Calculations on A15 trivanadium silicide (-3% strain along [110], no Poisson relaxation) with r²SCAN yield a density of states within about 0.2 eV of the Fermi level of 1.318 states/eV per atom, an energy relative to the unstrained cell of 8.769 meV/atom and a uniaxial stress, positive in tension of -8.576 GPa. Calculations on Ba4BiP3O10 (space group P1, triclinic) with SevenNet-0+D3(BJ) (machine-learned potential) yield a bulk modulus of 45 GPa. Calculations on AgCd2GaSe4 (space group I-4, tetragonal) with r²SCAN yield a lowest optical phonon at the zone centre (negative if imaginary) of 36.43 cm⁻¹. With HSE, we obtain for SrLaAuSTe2 (space group Cmcm, orthorhombic) (+0.8% (001) biaxial strain) a calculated band gap of 1.44 eV. Calculations on LuScAs2O8 (space group I-4m2, tetragonal) with r²SCAN yield a volume of 12.1 Å³ per atom. With r²SCAN, we obtain for TlSeO3F (space group P21/m, monoclinic) a formation energy of -1.07 eV per atom. Calculations on Cu2InGaSe4 (space group I-4, tetragonal) with GGA-PBEsol yield a formation energy of -0.43 eV per atom. With SevenNet-0 (machine-learned potential), we obtain for Sc4C2SbTe (space group P-6m2, hexagonal) a volume of 18.1 Å³ per atom.